Relaxed structures from a DFT study of these cases:
- MoCl5 adsorbed on a full inhibitor layer of butanethiol (bound by BuSH → C4H9S* + ½ H2; 5.4 per nm²) on bare Pt(111)
- the reaction [C4H9S]* + MoCl5 → Cl* + [C4H9S]MoCl4 at a full inhibitor layer of butanethiol (bound by BuSH → C4H9S* + ½ H2; 5.4 per nm²) on bare Pt(111)
- the reaction MoCl5 → MoCl4* + Cl* at a full inhibitor layer of butanethiol (bound by BuSH → C4H9S* + ½ H2; 5.4 per nm²) on bare Pt(111)
- MoCl5 adsorbed on a full inhibitor layer of butanethiol (bound by BuSH → C4H9S* + ½ H2; 5.4 per nm²), less one molecule per cell, on bare Pt(111)
- the reaction [C4H9S]* + MoCl5 → Cl* + [C4H9S]MoCl4 at a full inhibitor layer of butanethiol (bound by BuSH → C4H9S* + ½ H2; 5.4 per nm²), less one molecule per cell, on bare Pt(111)
- the reaction MoCl5 → MoCl4* + Cl* at a full inhibitor layer of butanethiol (bound by BuSH → C4H9S* + ½ H2; 5.4 per nm²), less one molecule per cell, on bare Pt(111)

They can include metastable forms and reference structures, such as a clean host or a free molecule. Learned potentials proposed many of the starting structures, and made any amorphous part.

A slab (C36H81Pt100S9), relaxed in r2SCAN+rVV10 with the first 50 atoms held:
226
Lattice="13.878 0 0 -6.939 12.0187 0 0 0 27.5" pbc="T T F"
Pt 0 1.602 6
Pt 2.776 1.602 6
Pt 5.551 1.602 6
Pt 8.327 1.602 6
Pt 11.102 1.602 6
Pt -1.388 4.006 6
Pt 1.388 4.006 6
Pt 4.163 4.006 6
Pt 6.939 4.006 6
Pt 9.715 4.006 6
Pt -2.776 6.41 6
Pt 0 6.41 6
Pt 2.776 6.41 6
Pt 5.551 6.41 6
Pt 8.327 6.41 6
Pt -4.163 8.814 6
Pt -1.388 8.814 6
Pt 1.388 8.814 6
Pt 4.163 8.814 6
Pt 6.939 8.814 6
Pt -5.551 11.217 6
Pt -2.776 11.217 6
Pt 0 11.217 6
Pt 2.776 11.217 6
Pt 5.551 11.217 6
Pt 1.388 0.801 8.266
Pt 4.163 0.801 8.266
Pt 6.939 0.801 8.266
Pt 9.715 0.801 8.266
Pt 12.49 0.801 8.266
Pt 0 3.205 8.266
Pt 2.776 3.205 8.266
Pt 5.551 3.205 8.266
Pt 8.327 3.205 8.266
Pt 11.102 3.205 8.266
Pt -1.388 5.609 8.266
Pt 1.388 5.609 8.266
Pt 4.163 5.609 8.266
Pt 6.939 5.609 8.266
Pt 9.715 5.609 8.266
Pt -2.776 8.012 8.266
Pt 0 8.012 8.266
Pt 2.776 8.012 8.266
Pt 5.551 8.012 8.266
Pt 8.327 8.012 8.266
Pt -4.163 10.416 8.266
Pt -1.388 10.416 8.266
Pt 1.388 10.416 8.266
Pt 4.163 10.416 8.266
Pt 6.939 10.416 8.266
Pt 2.764 0.018 10.486
Pt 12.488 2.346 10.505
Pt 4.164 2.383 10.481
Pt 9.716 2.408 10.538
Pt 0.049 4.819 10.511
Pt 2.779 4.816 10.495
Pt 5.573 4.828 10.478
Pt 8.324 4.756 10.497
Pt 11.112 4.785 10.49
Pt -4.15 7.197 10.474
Pt -1.394 7.189 10.523
Pt 1.446 7.22 10.511
Pt 6.902 7.239 10.524
Pt 0.03 9.581 10.498
Pt 8.31 9.598 10.506
Pt -1.355 12.016 10.491
Pt 1.449 12.003 10.512
Pt 4.204 11.953 10.524
Pt 6.931 11.994 10.527
Pt 6.943 2.38 10.605
Pt -2.78 9.572 10.554
Pt 2.827 9.597 10.632
Pt 1.384 2.409 10.668
Pt 4.192 7.211 10.697
Pt 5.575 9.599 10.838
Pt 4.184 3.992 12.638
Pt 8.364 6.361 12.631
Pt -1.299 3.949 12.666
Pt 0.024 6.303 12.742
Pt -5.473 11.198 12.743
Pt -2.777 11.231 12.713
Pt 0.029 11.193 12.712
Pt 8.209 1.644 12.834
Pt 11.18 1.619 12.76
Pt -2.689 6.384 12.811
Pt -4.122 8.796 12.844
Pt 1.574 8.819 12.84
Pt -1.491 8.919 12.819
Pt 0.087 1.602 12.906
Pt 2.802 1.551 12.941
Pt 5.565 1.592 12.879
Pt 6.949 4.001 12.862
Pt 9.777 3.965 12.868
Pt 2.892 6.369 12.919
Pt 2.903 11.066 12.87
Pt 1.467 3.91 12.977
Pt 5.619 6.412 12.973
Pt 7.006 8.82 13.046
Pt 5.706 11.168 13.082
Pt 4.306 8.757 13.232
S -0.016 8.024 14.214
S 9.677 0.811 14.269
S 4.232 1.75 14.707
S 6.08 4.959 14.714
S 1.9 5.321 14.735
S 10.425 5.266 14.681
S 8.511 8.311 14.694
S 13.035 0.739 14.806
H -1.879 3.508 15.307
H -4.756 10.534 15.308
H -2.312 11.442 15.296
S 3.764 8.586 15.412
H 1.387 0.1 15.519
H -1.172 5.11 15.458
H 3.673 3.942 15.686
C -2.072 4.525 15.662
H 8.099 4.422 15.836
H -2.901 8.908 15.807
C 4.486 0.352 15.858
C 0.602 0.719 15.945
H 0.964 1.753 15.922
H 7.848 6.167 15.888
C -4.897 9.627 15.893
C 9.787 1.372 16.021
H 10.571 2.131 15.998
C 3.084 4.792 16.023
C 7.355 5.202 16.013
C -0.243 7.693 15.996
H -1.317 7.517 16.105
H 5.97 7.866 16.087
H 8.823 1.85 16.22
H 3.743 5.656 16.151
H 0.298 6.757 16.164
H 5.785 9.619 16.214
H 6.598 0.392 16.267
H 3.558 0.29 16.434
C 5.286 8.662 16.399
C -3.607 9.213 16.588
H -0.201 9.748 16.649
H 8.145 9.749 16.589
H 1.355 8.927 16.678
H 4.033 11.714 16.651
C 5.669 0.709 16.755
H 5.731 1.803 16.838
C 0.288 8.796 16.886
C 10.12 0.279 17.015
H 1.562 3.712 17.1
C -2.449 4.565 17.135
H -3.17 10.099 17.063
H 2.346 11.593 17.108
C 0.196 0.312 17.347
H 10.571 3.908 17.321
C 2.317 4.484 17.297
H 9.381 7.382 17.287
H 6.684 11.333 17.334
H 6.054 4.151 17.363
C 6.692 5.043 17.37
H -2.786 5.572 17.398
H 1.767 5.378 17.618
H 6.023 5.89 17.56
C -3.78 8.128 17.648
H 13.292 0.991 17.706
H -0.921 3.181 17.76
H -2.835 7.593 17.778
H -0.453 4.86 17.858
C 4.891 8.516 17.861
C -1.287 4.176 18.04
H 4.377 7.556 18.007
H 3.743 3.105 18.13
H 4.159 9.293 18.113
H -1.312 11.063 18.139
H -4.851 11.58 18.05
C 5.567 0.137 18.166
H 1.903 1.296 18.205
H 11.28 1.623 18.21
C 1.371 0.344 18.322
H 8.311 4.016 18.339
C 10.457 0.917 18.362
C 3.226 4.025 18.433
C 0.081 8.428 18.358
C 7.707 4.917 18.502
H 8.408 5.758 18.467
H 0.286 7.358 18.491
H 4.581 0.38 18.581
H 4.009 4.773 18.595
H 6.8 7.822 18.575
H -0.972 8.568 18.629
H 6.602 9.559 18.617
H 7.646 0.481 18.666
H 9.608 1.52 18.707
C 6.079 8.615 18.807
H -5.115 9.294 18.911
C -4.211 8.689 18.997
C 6.655 0.7 19.07
H 6.567 1.788 19.145
H 2.028 9.009 19.089
H 0.83 10.301 19.146
H 4.779 11.348 19.111
C 0.977 9.229 19.289
H -3.427 9.331 19.411
C 3.906 11.924 19.429
C -1.667 4.206 19.514
H 1.657 3.067 19.588
H 3.094 11.219 19.621
H 11.384 3.523 19.722
C 2.458 3.797 19.728
H -4.412 7.896 19.722
C 0.94 0.167 19.771
H -1.989 5.209 19.808
H 6.325 4.034 19.923
C 7.04 4.858 19.87
H 7.372 11.23 19.922
H 6.607 0.285 20.078
H 0.243 0.956 20.067
H 1.997 4.727 20.073
H 6.491 5.78 20.074
H -0.828 3.924 20.153
C 5.676 8.546 20.273
H 0.777 9.001 20.339
H 11.096 0.396 20.372
H 1.794 0.202 20.452
H 3.109 3.431 20.525
H 5.14 7.618 20.489
H 5.012 9.373 20.534
H 7.77 4.721 20.67
H 6.546 8.591 20.934

A slab (C36H81Pt100S9), relaxed in r2SCAN+rVV10 with the first 50 atoms held:
226
Lattice="13.878 0 0 -6.939 12.0187 0 0 0 27.5" pbc="T T F"
Pt 0 1.602 6
Pt 2.776 1.602 6
Pt 5.551 1.602 6
Pt 8.327 1.602 6
Pt 11.102 1.602 6
Pt -1.388 4.006 6
Pt 1.388 4.006 6
Pt 4.163 4.006 6
Pt 6.939 4.006 6
Pt 9.715 4.006 6
Pt -2.776 6.41 6
Pt 0 6.41 6
Pt 2.776 6.41 6
Pt 5.551 6.41 6
Pt 8.327 6.41 6
Pt -4.163 8.814 6
Pt -1.388 8.814 6
Pt 1.388 8.814 6
Pt 4.163 8.814 6
Pt 6.939 8.814 6
Pt -5.551 11.217 6
Pt -2.776 11.217 6
Pt 0 11.217 6
Pt 2.776 11.217 6
Pt 5.551 11.217 6
Pt 1.388 0.801 8.266
Pt 4.163 0.801 8.266
Pt 6.939 0.801 8.266
Pt 9.715 0.801 8.266
Pt 12.49 0.801 8.266
Pt 0 3.205 8.266
Pt 2.776 3.205 8.266
Pt 5.551 3.205 8.266
Pt 8.327 3.205 8.266
Pt 11.102 3.205 8.266
Pt -1.388 5.609 8.266
Pt 1.388 5.609 8.266
Pt 4.163 5.609 8.266
Pt 6.939 5.609 8.266
Pt 9.715 5.609 8.266
Pt -2.776 8.012 8.266
Pt 0 8.012 8.266
Pt 2.776 8.012 8.266
Pt 5.551 8.012 8.266
Pt 8.327 8.012 8.266
Pt -4.163 10.416 8.266
Pt -1.388 10.416 8.266
Pt 1.388 10.416 8.266
Pt 4.163 10.416 8.266
Pt 6.939 10.416 8.266
Pt 2.786 0.004 10.487
Pt -1.343 2.38 10.471
Pt 4.166 2.398 10.476
Pt -2.74 4.802 10.497
Pt 0.059 4.789 10.494
Pt 5.583 4.79 10.491
Pt 8.351 4.77 10.495
Pt -4.132 7.2 10.488
Pt 1.431 7.196 10.488
Pt 6.937 7.215 10.513
Pt -0.012 9.569 10.49
Pt 8.323 9.579 10.504
Pt -1.376 11.967 10.498
Pt 4.158 11.982 10.514
Pt 6.929 12 10.5
Pt 1.426 2.394 10.649
Pt 7.004 2.391 10.562
Pt 9.725 2.416 10.551
Pt 2.786 4.84 10.596
Pt -1.4 7.219 10.612
Pt 4.22 7.213 10.567
Pt -2.804 9.611 10.614
Pt 2.821 9.641 10.564
Pt 1.369 11.971 10.556
Pt 5.569 9.608 10.718
Pt 8.384 6.311 12.646
Pt 5.585 1.549 12.683
Pt 11.146 1.592 12.68
Pt 4.213 3.925 12.737
Pt -1.281 3.963 12.7
Pt 1.402 8.753 12.689
Pt -5.541 11.187 12.682
Pt 0.115 6.332 12.791
Pt -4.069 8.769 12.844
Pt -2.821 11.186 12.84
Pt 8.321 1.532 12.9
Pt 0.103 1.616 12.868
Pt 2.794 1.625 12.903
Pt 7.005 3.878 12.871
Pt 9.809 3.91 12.888
Pt -2.638 6.344 12.879
Pt 2.878 6.324 12.927
Pt 5.639 6.348 12.853
Pt -1.324 8.661 12.94
Pt -0.023 11.1 12.858
Pt 5.568 11.179 12.945
Pt 1.462 4.001 13.018
Pt 4.195 8.814 12.963
Pt 6.935 8.836 12.953
Pt 2.799 11.179 12.966
S 12.878 0.657 14.606
S 8.425 8.192 14.554
S 3.457 0.397 14.702
S 6.037 4.882 14.652
S 10.365 5.239 14.68
S 3.16 7.786 14.711
S 8.825 0.338 14.781
S -0.917 9.98 14.757
S 1.098 4.271 15.235
H 5.783 0.637 15.332
H -1.852 3.615 15.412
H 5.458 7.541 15.382
H -5.944 11.601 15.425
H 0.493 8.152 15.461
H 4.871 2.133 15.613
H 9.629 2.435 15.575
H 3.488 4.412 15.576
H -1.313 5.288 15.588
H 8.163 5.621 15.595
C 4.847 1.046 15.722
H 10.908 1.224 15.665
C -2.155 4.611 15.744
H -4.367 10.025 15.742
H 1.224 9.722 15.821
C 9.854 1.409 15.873
C 4.513 7.45 15.915
C 0.296 9.148 15.858
C -6.877 11.919 15.887
C 7.186 5.372 16
C -5.011 9.198 16.045
C 2.648 4.022 16.157
H 4.387 6.417 16.249
H 6.44 11.036 16.215
H 2.811 2.947 16.295
H 6.749 6.277 16.428
H 7.932 9.591 16.447
H 0.844 1.744 16.637
H -3.425 7.863 16.606
H 7.903 3.462 16.686
H 4.485 9.452 16.678
C 0.283 0.883 17.018
C 7.257 4.27 17.046
C -4.349 8.263 17.04
C 4.435 8.429 17.069
C 4.592 0.599 17.152
H 6.264 3.83 17.181
C -2.619 4.627 17.19
H 8.872 7.403 17.216
H 2.489 11.013 17.171
H -2.583 11.546 17.15
C 9.521 1.138 17.329
H 10.449 3.901 17.325
H 2.35 5.8 17.308
H -1.208 8.504 17.26
C -0.274 9.08 17.268
H -0.684 1.273 17.359
H -3.046 5.609 17.425
H 3.707 1.112 17.546
H 8.455 1.31 17.506
C 2.518 4.732 17.497
H 3.469 8.334 17.575
H 6.526 8.342 17.576
H -0.53 10.087 17.619
H 6.633 0.265 17.697
H 4.044 11.629 17.692
H -5.002 11.802 17.838
C 2.962 11.765 17.813
H 10.056 1.88 17.937
H -0.972 3.409 17.853
H 4.623 4.938 17.879
H 0.98 7.442 17.861
H 6.076 1.894 18.013
H 1.623 4.372 18.02
C 5.779 0.843 18.07
H -0.735 5.124 18.087
C 5.561 8.198 18.074
C 1.012 0.246 18.195
C -1.483 4.327 18.162
C 0.724 8.442 18.229
H 1.649 9.025 18.202
H -3.308 9.727 18.235
H 8.774 5.185 18.272
C 3.734 4.569 18.402
C 7.755 4.807 18.389
H 5.54 7.151 18.397
C -4.057 8.941 18.376
H 3.917 3.503 18.59
H -6.537 11.45 18.601
H 7.143 5.672 18.668
H -4.964 9.441 18.735
H 1.976 2.049 18.914
H 5.411 10.153 19.004
H -2.709 7.388 19.053
C 1.326 1.255 19.292
H 8.293 2.891 19.268
C 5.463 9.101 19.295
C 2.556 11.544 19.263
C -3.577 7.941 19.419
H 1.472 11.633 19.377
C 5.476 0.469 19.514
C 7.707 3.78 19.512
H 3.403 6.383 19.536
C -1.977 4.195 19.597
H 9.519 7.211 19.646
H 2.847 10.557 19.625
H -1.719 11.427 19.599
H 0.411 1.729 19.659
H 11.187 3.371 19.692
H 6.68 3.455 19.701
C 3.568 5.316 19.718
H -0.665 7.732 19.742
C 0.223 8.361 19.664
H 9.957 0.27 19.918
H 4.626 1.042 19.893
H -2.486 5.105 19.925
H 4.563 8.876 19.873
H 6.324 8.977 19.956
H -0.04 9.351 20.046
H 1.827 0.787 20.141
H 6.328 0.662 20.17
H -1.154 4.006 20.289
H 2.703 4.941 20.274
H 0.986 7.941 20.323
H 8.102 4.194 20.442
H 4.448 5.218 20.357
H -3.29 8.432 20.351

A slab (C36Cl5H81MoPt100S9, net moment 1.6 μB), relaxed in r2SCAN+rVV10 with the first 50 atoms held:
232
Lattice="13.878 0 0 -6.939 12.0187 0 0 0 30" pbc="T T F"
Pt 0 1.602 6
Pt 2.776 1.602 6
Pt 5.551 1.602 6
Pt 8.327 1.602 6
Pt 11.102 1.602 6
Pt -1.388 4.006 6
Pt 1.388 4.006 6
Pt 4.163 4.006 6
Pt 6.939 4.006 6
Pt 9.715 4.006 6
Pt -2.776 6.41 6
Pt 0 6.41 6
Pt 2.776 6.41 6
Pt 5.551 6.41 6
Pt 8.327 6.41 6
Pt -4.163 8.814 6
Pt -1.388 8.814 6
Pt 1.388 8.814 6
Pt 4.163 8.814 6
Pt 6.939 8.814 6
Pt -5.551 11.217 6
Pt -2.776 11.217 6
Pt 0 11.217 6
Pt 2.776 11.217 6
Pt 5.551 11.217 6
Pt 1.388 0.801 8.266
Pt 4.163 0.801 8.266
Pt 6.939 0.801 8.266
Pt 9.715 0.801 8.266
Pt 12.49 0.801 8.266
Pt 0 3.205 8.266
Pt 2.776 3.205 8.266
Pt 5.551 3.205 8.266
Pt 8.327 3.205 8.266
Pt 11.102 3.205 8.266
Pt -1.388 5.609 8.266
Pt 1.388 5.609 8.266
Pt 4.163 5.609 8.266
Pt 6.939 5.609 8.266
Pt 9.715 5.609 8.266
Pt -2.776 8.012 8.266
Pt 0 8.012 8.266
Pt 2.776 8.012 8.266
Pt 5.551 8.012 8.266
Pt 8.327 8.012 8.266
Pt -4.163 10.416 8.266
Pt -1.388 10.416 8.266
Pt 1.388 10.416 8.266
Pt 4.163 10.416 8.266
Pt 6.939 10.416 8.266
Pt -1.373 2.39 10.479
Pt 4.166 2.395 10.467
Pt -2.74 4.818 10.512
Pt 0.045 4.793 10.528
Pt 2.776 4.82 10.467
Pt 5.553 4.803 10.51
Pt 8.334 4.789 10.497
Pt -4.132 7.196 10.494
Pt 1.394 7.21 10.478
Pt 6.934 7.231 10.507
Pt -0.011 9.571 10.5
Pt 8.328 9.581 10.507
Pt -4.148 11.994 10.474
Pt -1.374 11.977 10.49
Pt 4.147 11.994 10.525
Pt 6.912 11.99 10.504
Pt 1.39 2.346 10.58
Pt 7.008 2.418 10.577
Pt 9.725 2.435 10.553
Pt 4.228 7.258 10.571
Pt -2.792 9.602 10.616
Pt 2.827 9.64 10.587
Pt 1.368 11.994 10.552
Pt -1.405 7.217 10.657
Pt 5.573 9.631 10.73
Pt 8.341 6.349 12.645
Pt 5.592 1.584 12.66
Pt 11.113 1.613 12.716
Pt 4.144 3.996 12.692
Pt 2.812 6.448 12.736
Pt 1.434 8.759 12.741
Pt -5.545 11.193 12.694
Pt 0.06 1.617 12.842
Pt 2.763 1.579 12.808
Pt -1.319 3.971 12.759
Pt 1.386 4.025 12.813
Pt -4.053 8.76 12.842
Pt -0.046 11.132 12.823
Pt -2.817 11.181 12.836
Pt 8.338 1.624 12.931
Pt 6.938 3.964 12.901
Pt 9.774 3.966 12.881
Pt -2.621 6.357 12.94
Pt 0.114 6.356 12.891
Pt 5.563 6.454 12.875
Pt 2.753 11.182 12.926
Pt -1.297 8.672 12.975
Pt 6.948 8.872 12.952
Pt 5.544 11.185 12.966
Pt 4.165 8.81 13.087
S 12.866 0.703 14.608
S 8.445 8.217 14.559
S 8.771 0.283 14.729
S 3.498 0.451 14.672
S 5.954 5.04 14.651
S 10.22 5.293 14.677
S -0.858 10.039 14.748
Cl 2.793 4.092 14.775
H 5.828 0.961 15.081
S 3.744 8.507 15.283
H 4.754 2.329 15.467
H 0.769 8.439 15.508
H 1.389 10.092 15.529
C 4.896 1.251 15.576
H -1.613 4.375 15.603
H -4.456 10.173 15.63
H 7.378 11.087 15.561
H 10.655 1.419 15.809
H 8.068 5.433 15.826
H 6.039 7.998 15.765
C 0.531 9.467 15.776
C 0.148 0.062 15.886
H 1.023 0.71 15.857
H 10.833 3.368 15.89
C 11.221 4.389 15.915
Cl 0.272 6.211 15.897
H 5.709 9.713 15.943
C -4.945 9.268 15.992
C 9.958 0.629 16.083
C 7.019 5.338 16.106
H 3.583 11.71 16.15
C 5.322 8.717 16.167
H -3.133 8.171 16.419
H 6.674 6.279 16.542
H 8.003 9.525 16.499
H 7.053 3.236 16.574
Cl 0.38 3.076 16.664
C -4.065 8.454 16.923
C 4.884 0.824 17.035
C 6.731 4.173 17.046
H -2.157 11.754 17.092
C 13.33 0.104 17.238
H 5.646 4.092 17.181
H 9.3 7.521 17.181
C 0.173 9.598 17.245
H 12.73 1.016 17.29
C -2.88 5.037 17.28
H 9.967 5.406 17.338
H 5.689 11.287 17.332
C 9.219 0.914 17.386
H 2.832 1.346 17.398
H 8.882 1.957 17.396
H -2.236 5.914 17.381
H -0.233 10.599 17.439
H 8.317 0.293 17.454
H 5.873 1.056 17.452
H -0.604 8.874 17.514
C 5.123 8.511 17.664
H 2.215 10.019 17.72
H 3.965 2.586 17.849
S 3.102 5.503 17.788
H 4.653 7.537 17.829
C 3.808 1.501 17.869
Mo 0.932 4.96 17.859
H 7.162 7.896 17.998
H 1.759 8.354 18
H -3.108 10.077 17.955
H 4.419 9.254 18.057
C 1.411 9.386 18.111
H 10.605 3.171 18.238
C -3.773 9.243 18.198
H 8.481 4.239 18.295
H 6.863 9.59 18.31
H -5.807 11.308 18.326
C 0.426 0.12 18.411
H 1.017 1.036 18.356
H 11.082 1.122 18.444
H -1.627 3.698 18.44
C 11.217 4.058 18.432
C 7.398 4.327 18.409
C 6.437 8.593 18.436
C 10.12 0.631 18.591
H -4.704 9.69 18.56
H 3.397 11.576 18.619
H 7.215 5.338 18.795
H -2.247 7.915 18.973
H 7.103 2.28 19.051
Cl -0.142 6.512 19.169
C 3.784 0.995 19.304
H 4.927 5.431 19.273
C -3.171 8.39 19.3
H -3.393 11.947 19.339
C 6.898 3.291 19.406
C 3.857 5.281 19.444
H 5.82 3.373 19.55
H -3.863 7.596 19.594
C 1.157 9.711 19.575
H 3.686 4.247 19.748
H 0.785 10.733 19.686
C 13.589 0.082 19.754
H 4.759 1.129 19.783
Cl 1.105 3.581 19.798
C 10.869 4.628 19.8
H 5.976 11.243 19.83
H 12.999 0.99 19.897
C 9.543 1.08 19.924
H 3.038 1.526 19.896
H 9.818 4.927 19.854
C 6.291 8.295 19.921
H 9.431 2.164 19.956
H -2.4 5.502 20.027
H 0.412 9.039 20.002
H 8.563 0.64 20.113
H 5.989 7.26 20.088
H 3.52 7.281 20.158
H -2.946 8.987 20.186
H 2.068 9.62 20.172
H 7.378 3.404 20.379
H 5.535 8.935 20.382
C 3.333 6.252 20.485
H 7.233 8.458 20.45
H 0.425 0.027 20.578
H 11.051 3.889 20.582
H 2.25 6.139 20.571
H 10.202 0.79 20.745
C 3.975 6.007 21.847
H 5.068 6.03 21.758
H 3.714 4.997 22.181
H 3.805 8.041 22.574
C 3.521 7.031 22.878
H 2.434 7.012 22.99
H 3.963 6.839 23.857

A slab (C32ClH72Pt100S8), relaxed in r2SCAN+rVV10 with the first 50 atoms held:
213
Lattice="13.878 0 0 -6.939 12.0187 0 0 0 30" pbc="T T F"
Pt 0 1.602 6
Pt 2.776 1.602 6
Pt 5.551 1.602 6
Pt 8.327 1.602 6
Pt 11.102 1.602 6
Pt -1.388 4.006 6
Pt 1.388 4.006 6
Pt 4.163 4.006 6
Pt 6.939 4.006 6
Pt 9.715 4.006 6
Pt -2.776 6.41 6
Pt 0 6.41 6
Pt 2.776 6.41 6
Pt 5.551 6.41 6
Pt 8.327 6.41 6
Pt -4.163 8.814 6
Pt -1.388 8.814 6
Pt 1.388 8.814 6
Pt 4.163 8.814 6
Pt 6.939 8.814 6
Pt -5.551 11.217 6
Pt -2.776 11.217 6
Pt 0 11.217 6
Pt 2.776 11.217 6
Pt 5.551 11.217 6
Pt 1.388 0.801 8.266
Pt 4.163 0.801 8.266
Pt 6.939 0.801 8.266
Pt 9.715 0.801 8.266
Pt 12.49 0.801 8.266
Pt 0 3.205 8.266
Pt 2.776 3.205 8.266
Pt 5.551 3.205 8.266
Pt 8.327 3.205 8.266
Pt 11.102 3.205 8.266
Pt -1.388 5.609 8.266
Pt 1.388 5.609 8.266
Pt 4.163 5.609 8.266
Pt 6.939 5.609 8.266
Pt 9.715 5.609 8.266
Pt -2.776 8.012 8.266
Pt 0 8.012 8.266
Pt 2.776 8.012 8.266
Pt 5.551 8.012 8.266
Pt 8.327 8.012 8.266
Pt -4.163 10.416 8.266
Pt -1.388 10.416 8.266
Pt 1.388 10.416 8.266
Pt 4.163 10.416 8.266
Pt 6.939 10.416 8.266
Pt 4.159 2.389 10.469
Pt 12.498 2.383 10.47
Pt -2.76 4.814 10.503
Pt 0.041 4.792 10.492
Pt 2.774 4.802 10.495
Pt 5.573 4.809 10.485
Pt 8.343 4.773 10.504
Pt -4.142 7.207 10.5
Pt 1.415 7.208 10.47
Pt 6.929 7.226 10.513
Pt -0.004 9.568 10.499
Pt 8.322 9.585 10.514
Pt -4.158 12.008 10.488
Pt -1.375 11.97 10.489
Pt 4.158 11.993 10.533
Pt 6.916 11.992 10.5
Pt 1.403 2.369 10.616
Pt 7.003 2.404 10.552
Pt 9.726 2.416 10.579
Pt -1.416 7.225 10.618
Pt 4.221 7.239 10.575
Pt -2.802 9.617 10.627
Pt 2.837 9.638 10.594
Pt 1.375 11.976 10.552
Pt 5.574 9.62 10.734
Pt 5.578 1.581 12.648
Pt 8.329 6.341 12.644
Pt 11.099 1.626 12.75
Pt -1.307 3.986 12.702
Pt 4.144 3.974 12.703
Pt 1.436 8.726 12.742
Pt -5.548 11.204 12.702
Pt 0.041 1.624 12.802
Pt 0.108 6.343 12.794
Pt 2.806 6.388 12.771
Pt -0.043 11.102 12.825
Pt 2.757 1.627 12.879
Pt 8.306 1.573 12.906
Pt 6.932 3.938 12.865
Pt 1.434 4.012 12.905
Pt 9.757 3.965 12.918
Pt -2.646 6.358 12.907
Pt 5.54 6.395 12.883
Pt -1.309 8.656 12.941
Pt -4.06 8.788 12.862
Pt 2.792 11.148 12.926
Pt -2.825 11.219 12.851
Pt 6.955 8.809 12.959
Pt 5.586 11.121 12.972
Pt 4.164 8.759 13.075
S 12.725 0.761 14.533
S 5.876 4.919 14.635
S 8.446 8.299 14.602
S 8.765 0.255 14.704
S 3.526 0.484 14.714
S 10.319 5.288 14.705
S -0.903 9.991 14.731
H 5.042 2.295 15.205
H -1.631 3.861 15.174
Cl 1.552 4.151 15.235
H 5.848 0.711 15.301
S 3.729 8.442 15.266
H 1.364 9.782 15.524
H -4.684 10.409 15.549
C 4.956 1.273 15.584
H 10.279 1.954 15.575
H 7.581 6.24 15.745
H 0.49 8.254 15.664
H 0.676 1.639 15.782
C -2.275 4.524 15.766
H -0.754 6.02 15.774
C 0.415 9.332 15.819
H 5.615 9.824 15.833
H 7.872 4.503 15.867
H -6.276 11.882 15.866
C 0.049 0.759 15.952
C 9.768 1.088 15.992
C 7.108 5.279 15.956
H 5.995 8.109 16.036
C -5.121 9.5 15.96
C 5.227 8.872 16.209
H 10.516 0.351 16.3
H 7.785 9.721 16.407
H 11.029 3.915 16.475
C -1.459 5.581 16.489
H -3.242 8.594 16.466
H 8.13 2.216 16.818
H -2.112 6.39 16.84
C -4.201 8.807 16.954
C 4.753 1.275 17.09
C 8.829 1.433 17.139
H 2.699 1.892 17.114
H 12.472 1.702 17.211
H 3.83 3.213 17.16
H 9.246 7.835 17.223
C 13.168 0.855 17.26
H -0.19 4.072 17.333
C 6.429 5.249 17.312
H 5.631 6 17.349
C 0.051 9.698 17.25
H -0.317 10.732 17.282
H 4.567 0.254 17.444
H 8.214 0.555 17.375
H 5.616 11.976 17.413
H 5.708 1.582 17.54
H 5.944 4.278 17.466
H 1.06 6.204 17.493
C 3.648 2.208 17.559
H -0.78 9.07 17.592
C -0.704 4.977 17.671
C 4.859 8.962 17.684
H 4.138 9.776 17.823
H 2.006 10.283 17.882
H 4.34 8.045 17.99
H -3.369 10.506 17.978
H 1.691 8.576 18.082
H 10.103 2.805 18.216
C -3.971 9.625 18.221
C 1.239 9.566 18.195
H 0.812 1.965 18.275
C 0.316 5.946 18.251
H 7.922 6.465 18.273
H 6.567 10.117 18.302
C 0.226 1.057 18.446
C 9.564 1.869 18.403
H -1.423 4.671 18.441
H 8.23 4.749 18.379
C 7.433 5.499 18.435
H 0.949 0.233 18.49
H 6.785 8.386 18.461
H 10.329 1.123 18.648
H -0.165 6.87 18.586
C 6.056 9.194 18.598
H -4.931 10 18.594
H -2.358 8.367 18.951
C 3.535 2.251 19.075
H 0.841 5.515 19.107
H 7.81 2.735 19.343
C -3.293 8.803 19.31
H 2.752 2.938 19.403
H 3.304 1.261 19.481
H 4.476 2.579 19.527
C 8.615 2.035 19.582
H -3.937 7.978 19.627
C 0.853 9.809 19.646
H 12.666 2.023 19.742
H 8.153 1.08 19.842
C -0.526 1.172 19.763
C 6.78 5.475 19.809
H 0.379 10.787 19.767
H 6.004 6.241 19.88
H 12.761 0.274 19.96
H 6.305 4.51 20.002
H 0.141 9.056 19.993
C 5.65 9.287 20.063
H -3.063 9.407 20.19
H 4.937 10.101 20.216
H 1.723 9.773 20.306
H 5.167 8.366 20.396
H 9.131 2.41 20.467
H 0.157 1.313 20.603
H 7.505 5.656 20.605
H 6.51 9.469 20.711
